Calculated properties

According to r²SCAN-D4/SMD//B3LYP-D4 with no outer waters, the aqueous conversion of [Co(C2H2N3)(H2O)5]⁺ (octahedral, quartet, ligand bound by 1 ring N) to [Co(C2H3N3)(OH)(H2O)3]⁺ (trigonal bipyramidal, quartet, ligand bound by 1 ring N, protonated at ring N) (balanced by liquid water; ligand, in any protonation state: 1,2,4-triazole) (remark: not checked against measurements) has a standard free energy change ΔG° at 25 °C of 16.6 kJ/mol.
According to ωB97M-V/SMD//B3LYP-D4 with no outer waters, the aqueous conversion of [Sr(H2PO4)(H2O)7]⁺ (square antiprismatic, singlet, ligand bound by 1 phosphoryl O, protonated at phosphoryl O ×2) to [Sr(H2PO4)(H2O)8]⁺ (tricapped trigonal prismatic, singlet, ligand bound by 1 phosphoryl OH, protonated at coordinated phosphoryl O and phosphoryl O) (balanced by liquid water; ligand, in any protonation state: phosphate) (remark: not checked against measurements) has a standard free energy change ΔG° at 25 °C of 22.2 kJ/mol.
At the r²SCAN-D4/SMD//B3LYP-D4 with no outer waters level, the aqueous conversion of [In(C6H5N3)(H2O)5]³⁺ (octahedral, singlet, ligand bound by 1 ring N, protonated at ring N) to [In(C6H5N3)(H2O)7]³⁺ (square antiprismatic, singlet, ligand bound by 1 ring N, protonated at ring N) (balanced by liquid water; ligand, in any protonation state: benzotriazole) (remark: not checked against measurements) shows a standard free energy change ΔG° at 25 °C of 27.7 kJ/mol.
At the LC-ωPBE-D3(BJ)/SMD//B3LYP-D4 with no outer waters level, the aqueous conversion of [Sc(HO2)(H2O)5]²⁺ (distorted pentagonal bipyramidal, singlet, ligand bound by 1 O and 1 OH, protonated at coordinated O) to [Sc(HO2)(H2O)7]²⁺ (dodecahedral, singlet, ligand bound by 1 O, protonated at O) (balanced by liquid water; ligand, in any protonation state: peroxide) (remark: not checked against measurements) shows a standard free energy change ΔG° at 25 °C of 55.1 kJ/mol.
According to LC-ωPBE-D3(BJ)/SMD//B3LYP-D4 with no outer waters, the aqueous conversion of [Pb(CH2N5)(H2O)4]⁺ (roughly square pyramidal, singlet, ligand bound by 1 ring N) to [Pb(CH2N5)(H2O)3]⁺ (seesaw, singlet, ligand bound by 1 ring N) (balanced by liquid water; ligand, in any protonation state: 5-aminotetrazolate) (remark: not checked against measurements) has a standard free energy change ΔG° at 25 °C of 0.3 kJ/mol.
According to r²SCAN-D4/SMD//B3LYP-D4 with no outer waters, the aqueous conversion of [Ce(H2PO4)(H2O)8]³⁺ (tricapped trigonal prismatic, singlet, ligand bound by 1 phosphoryl O, protonated at phosphoryl O ×2) to [Ce(H2PO4)(H2O)7]³⁺ (square antiprismatic, singlet, ligand bound by 1 phosphoryl O, protonated at phosphoryl O ×2) (balanced by liquid water; ligand, in any protonation state: phosphate) (remark: not checked against measurements) has a standard free energy change ΔG° at 25 °C of -1.4 kJ/mol.
At the r²SCAN-D4/SMD//B3LYP-D4 with no outer waters level, the aqueous conversion of [TiO(C4H6O6)(H2O)4]²⁺ (distorted octahedral, singlet, ligand bound by 1 carboxyl O, protonated at alcohol O ×2 and carboxyl O ×2) to [TiO(C4H6O6)(H2O)3]²⁺ (octahedral, singlet, ligand bound by 1 alcohol OH and 1 carboxyl O, protonated at alcohol O, carboxyl O ×2 and coordinated alcohol O) (balanced by liquid water; ligand, in any protonation state: L-tartrate) (remark: not checked against measurements) shows a standard free energy change ΔG° at 25 °C of -3.8 kJ/mol.
At the r²SCAN-D4/SMD//B3LYP-D4 with no outer waters level, the aqueous conversion of [NbO(C2H4NO2)(OH)3]⁻ (distorted octahedral, singlet, ligand bound by 1 amine N and 1 carboxyl O) to [NbO2(C2H4NO2)(OH)]⁻ (trigonal bipyramidal, singlet, ligand bound by 1 amine N and 1 carboxyl O) (balanced by liquid water; ligand, in any protonation state: glycinate) (remark: not checked against measurements) shows a standard free energy change ΔG° at 25 °C of 13.3 kJ/mol.
At the r²SCAN-D4/SMD//B3LYP-D4 with no outer waters level, the aqueous conversion of [Pb(NO3)2(H2O)2] (roughly pentagonal pyramidal, singlet, ligand bound by 4 O) to [Pb(NO3)2(H2O)] (square pyramidal, singlet, ligand bound by 4 O) (balanced by liquid water; ligand, in any protonation state: nitrate) (remark: not checked against measurements; a structure keeps a stray imaginary mode) shows a standard free energy change ΔG° at 25 °C of 3.2 kJ/mol.
According to LC-ωPBE-D3(BJ)/SMD//B3LYP-D4 with no outer waters, the aqueous conversion of [Sc(C2H5O7P2)(OH)(H2O)3]⁻ (distorted octahedral, singlet, ligand bound by 2 phosphoryl O, protonated at alcohol O and phosphoryl O) to [Sc(C2H5O7P2)(OH)(H2O)2]⁻ (octahedral, singlet, ligand bound by 3 phosphoryl O, protonated at alcohol O and phosphoryl O) (balanced by liquid water; ligand, in any protonation state: 1-hydroxyethane-1,1-diphosphonate) (remark: not checked against measurements) has a standard free energy change ΔG° at 25 °C of 8.4 kJ/mol.
At the ωB97M-V/SMD//B3LYP-D4 with no outer waters level, the aqueous conversion of [CeF3(H2O)5]⁺ (dodecahedral, singlet) to [CeF3(H2O)4]⁺ (pentagonal bipyramidal, singlet) (stoichiometry completed with H₂O(l)) (remark: not checked against measurements) shows a standard free energy change ΔG° at 25 °C of 1.9 kJ/mol.
According to r²SCAN-D4/SMD//B3LYP-D4 with no outer waters, the aqueous conversion of [Cu(C6H5O7)(H2O)]²⁻ (roughly tetrahedral, singlet, ligand bound by 1 alcohol OH and 2 carboxyl O, protonated at coordinated alcohol O) to [Cu(C6H5O7)(H2O)]²⁻ (T-shaped, singlet, ligand bound by 1 alcohol OH and 1 carboxyl O, protonated at coordinated alcohol O) (ligand, in any protonation state: citrate) (remark: not checked against measurements) has a standard free energy change ΔG° at 25 °C of 3.0 kJ/mol.
According to PBE0-D3(BJ)/SMD//B3LYP-D4 with no outer waters, the aqueous conversion of [Zn(C2H7NO)2(H2O)2]²⁺ (octahedral, singlet, ligand bound by 2 alcohol OH and 2 amine N, protonated at coordinated alcohol O ×2) to [Zn(C2H7NO)2(H2O)3]²⁺ (octahedral, singlet, ligand bound by 1 alcohol OH and 2 amine N, protonated at alcohol O and coordinated alcohol O) (balanced by liquid water; ligand, in any protonation state: ethanolamine) (remark: not checked against measurements) has a standard free energy change ΔG° at 25 °C of 15.5 kJ/mol.
At the r²SCAN-D4/SMD//B3LYP-D4 with no outer waters level, the aqueous conversion of [WO(C6H6O7)(OH)2] (distorted octahedral, singlet, ligand bound by 1 alcohol O and 2 carboxyl O, protonated at carboxyl O ×2) to [WO(C6H6O7)(OH)2(H2O)] (octahedral, singlet, ligand bound by 1 alcohol O and 1 carboxyl O, protonated at carboxyl O ×2) (balanced by liquid water; ligand, in any protonation state: citrate) (remark: not checked against measurements) shows a standard free energy change ΔG° at 25 °C of 22.1 kJ/mol.
According to r²SCAN-D4/SMD//B3LYP-D4 with no outer waters, the aqueous conversion of [Co(OH)2(H2O)4]⁺ (octahedral, singlet) to [Co(OH)2(H2O)3]⁺ (trigonal bipyramidal, quintet) (stoichiometry completed with H₂O(l)) (remark: not checked against measurements) has a standard free energy change ΔG° at 25 °C of -2.0 kJ/mol.
According to LC-ωPBE-D3(BJ)/SMD//B3LYP-D4 with no outer waters, the aqueous conversion of [Zn(C2H2N3)(H2O)5]⁺ (octahedral, singlet, ligand bound by 1 ring N) to [Zn(C2H3N3)(OH)(H2O)3]⁺ (trigonal bipyramidal, singlet, ligand bound by 1 ring N, protonated at ring N) (balanced by liquid water; ligand, in any protonation state: 1,2,3-triazole) (remark: not checked against measurements) has a standard free energy change ΔG° at 25 °C of 7.2 kJ/mol.